{"formula": "Y-doped wurtzite Al0.67Sc0.33N with Y on 8.33% of cation sites", "case": "(0001) film at +1% biaxial strain, one quasi-random Al28Sc16Y4N48 cell", "xc": "DFT-PBEsol", "remark": "the same calculation in r2SCAN+rVV10 missed its lab check", "thickness-mode electromechanical coupling coefficient kt² [%]": 32.0}
{"formula": "La-doped wurtzite GaN with La on 25% of cation sites", "case": "stress-free, one quasi-random Ga36La12N48 cell", "xc": "DFT-PBEsol", "remark": "not checked against measurements", "thickness-mode electromechanical coupling coefficient kt² [%]": 3.2}